{"formula": "melt-quenched amorphous silicon magnesium boron oxynitride (Si₀.₆₈Mg₀.₂₂B₀.₁O₁.₁₅₃N₀.₃₈₄)", "xc": "r2SCAN+rVV10", "remark": "a learned potential made the glass", "bond length averaged over all bonds [Å]": 1.742, "ΔE_form [eV/atom]": -2.39}
{"formula": "melt-quenched amorphous silicon calcium boron oxynitride (Si₀.₆₆Ca₀.₁₈B₀.₁₆O₀.₅₂N₀.₈₁₃)", "xc": "r2SCAN+rVV10", "remark": "a learned potential made the glass", "bond length averaged over all bonds [Å]": 1.869, "ΔE_form [eV/atom]": -1.81}
{"formula": "melt-quenched amorphous silicon calcium strontium boron oxynitride (Si₀.₅₄Ca₀.₂Sr₀.₁₆B₀.₁O₁.₀₀₄N₀.₃₉₁)", "xc": "r2SCAN+rVV10", "remark": "a learned potential made the glass", "bond length averaged over all bonds [Å]": 2.080, "ΔE_form [eV/atom]": -2.55}
{"formula": "amorphous Si58B28Li14 oxide", "xc": "r2SCAN+rVV10", "remark": "a learned potential made the glass", "bond length averaged over all bonds [Å]": 1.616, "ΔE_form [eV/atom]": -2.79}
{"formula": "melt-quenched amorphous Si₀.₅₄B₀.₂₇Mg₀.₁₉O₁.₆₈", "xc": "r2SCAN+rVV10", "remark": "a learned potential made the glass", "bond length averaged over all bonds [Å]": 1.659, "ΔE_form [eV/atom]": -2.84}
{"formula": "melt-quenched amorphous Si₀.₄₇Na₀.₂₈B₀.₂₅O₁.₄₆", "xc": "r2SCAN+rVV10", "remark": "a learned potential made the glass", "bond length averaged over all bonds [Å]": 1.865, "ΔE_form [eV/atom]": -2.72}
{"formula": "amorphous Si62Mg17B11Al10 oxynitride with 20% N", "xc": "r2SCAN+rVV10", "remark": "a learned potential made the glass", "bond length averaged over all bonds [Å]": 1.728, "ΔE_form [eV/atom]": -2.52}
{"formula": "melt-quenched amorphous silicon magnesium boron oxynitride (Si₀.₅₃Mg₀.₃₉B₀.₀₈O₁.₀₁N₀.₃₇₃)", "xc": "r2SCAN+rVV10", "remark": "a learned potential made the glass", "bond length averaged over all bonds [Å]": 1.825, "ΔE_form [eV/atom]": -2.41}
{"formula": "melt-quenched amorphous silicon magnesium boron oxynitride (Si₀.₅₃Mg₀.₃₉B₀.₀₈O₁.₂₄₁N₀.₂₁₉)", "xc": "r2SCAN+rVV10", "remark": "a learned potential made the glass", "bond length averaged over all bonds [Å]": 1.804, "ΔE_form [eV/atom]": -2.65}
{"formula": "melt-quenched amorphous silicon calcium lanthanum boron oxynitride (Si₀.₅₂Ca₀.₂₂La₀.₁₄B₀.₁₂O₀.₇₉₁N₀.₅₇₃)", "xc": "r2SCAN+rVV10", "remark": "a learned potential made the glass", "bond length averaged over all bonds [Å]": 2.053, "ΔE_form [eV/atom]": -2.35}